Computed values

RPBE//rev-vdW-DF2 run on Ta(NH3)Cl adsorbed on N-terminated ε-TaN(10-11) (remark: the same calculation in rev-vdW-DF2 missed its lab check; some starts fell apart, so it may be short-lived) finished: formation energy (against Ta(s), HCl(g), NH3(g) and H2(g)) = -1.93 eV
ωB97X-D3(BJ) run on gaseous CBr2I⁻, singlet, anion of: dibromoiodomethyl radical finished: Hirshfeld charge on the C atom = -0.25 e, Hirshfeld charge on each Br atom = -0.24 e, Hirshfeld charge on the I atom = -0.27 e
ωB97M-V/SMD//B3LYP-D4 run on the aqueous cleavage of the Si-Si bond of SiH3-SiH3 (a cluster model of silicon) by HF2⁻ with NH4⁺, 3 further explicit waters, etchant at 1 mol/L, its parts already together, associative path (remark: this method missed its lab check) finished: gas-phase electronic part of the Gibbs energy barrier at 25 °C = 83.8 kJ/mol, continuum solvation part of the Gibbs energy barrier at 25 °C = -26.1 kJ/mol, zero-point part of the Gibbs energy barrier at 25 °C = 4.1 kJ/mol, thermal enthalpy part of the Gibbs energy barrier at 25 °C = 4.0 kJ/mol, entropic (-TΔS) part of the Gibbs energy barrier at 25 °C = 37.1 kJ/mol
HSE06 run on zinc-blende BN, Co substituting for B, in its lowest form at each charge (remark: the spin is unsure; not checked against measurements) finished: relaxation volume (charge 0) = 8.4 Å³, slope of the formation energy with tensile biaxial strain in the (001) plane (charge 0, minimum over orientations) = -424 meV/%, slope of the formation energy with tensile biaxial strain in the (001) plane (charge 0, maximum over orientations) = -286 meV/%, slope of the formation energy with tensile strain under uniaxial stress along [110] (charge 0, minimum over orientations) = -214 meV/%, slope of the formation energy with tensile strain under uniaxial stress along [110] (charge 0, maximum over orientations) = -144 meV/%
r²SCAN+rVV10 run on polar orthorhombic (Pca21) ZrO2 with La on 3.12% of the cation sites and Ta on 3.12% of the cation sites, stress-free, one quasi-random Zr30LaTaO64 cell finished: effective coordination number of O = 3.4, mean bond length of O = 2.144 Å
r²SCAN + T-matrix and Boltzmann transport run on 4H-SiC, Zn substituting for C, 4H polytype, hexagonal (h) C site, neutral, 2 unpaired electrons, averaged over directions (remark: this method missed its lab check; leaves out scattering by the defect's spin or reorientation; may not be converged in the phonon mesh; rough, as it's largely extrapolated to long waves) finished: lattice thermal conductivity at 300 K (1e21 defects/cm³) = 44.5 W/(m K)
LDA run on wurtzite-type Ga₀.₇₅Sc₀.₂₅N with lutetium substituted on 2.08% of the cation sites, stress-free, one quasi-random Ga35Sc12LuN48 cell, uniform polarization reversal through the layered hexagonal structure (remark: the same calculation in r2SCAN+rVV10 missed its lab check; real films switch at far lower fields) finished: intrinsic coercive field from the path's steepest slope (forward) = 23.2 MV/cm, intrinsic coercive field from the path's steepest slope (backward) = 23.0 MV/cm
ωB97M-V/SMD//B3LYP-D4 run on second transition state in the aqueous oxidation of the Si-H bond of Si(SiH3)(PH2)(OH)-H (a cluster model of silicon with phosphorus) by HO2⁻, 3 further explicit waters, etchant at 1 mol/L, multistep oxidation; at this point: H-O forms, Si-H breaks, O-O breaks and H transfer (remark: probably too high, as this functional overestimates saddles with a long O-O bond) finished: Si-H Wiberg bond order (bond to the leaving group) = 0.53, intrinsic atomic orbital charge on the central Si = 1.02 e, intrinsic atomic orbital charge on the leaving H = -0.18 e